According to r2SCAN meta-GGA, a Ga atom (bonded to 4 O; 2.96 Å from the defect) at an O vacancy holding one H (charge +1; as H on metal; the missing O was bonded to 2 In and 1 Ga; nearest metals Ga at 2.0 Å, In at 2.1 Å, In at 2.7 Å, Ga at 3.0 Å and Zn at 3.3 Å) in a-InGaZnO4 at a low density of 5.53 g/cm³ (remark: not checked against measurements; a learned potential made the glass; without the cell's charged background, about 0.2 eV higher per unit of positive charge; with the core hole its sign may differ) has an initial-state gallium 1s core-electron binding energy minus its mean value in the film without defects of 0.12 eV and a Ga 1s binding energy shift in the initial-state approximation, relative to the same atom without the defect of 0.25 eV.